Computed values

With GGA-PBEsol, we obtain for S substituting for N (site 1 of 3) in Ti4CrC2N3 (R3m) (1 in 12) (remark: doubtful) a net spin moment of the cell of 4.44 μB.

With B3LYP, we obtain for phosphorus on the nitrogen site (PN) (5-fold site) in K2BC3N3 (#43) (1-in-12 replacement) a calculated gap between filled and empty levels of 2.537 eV.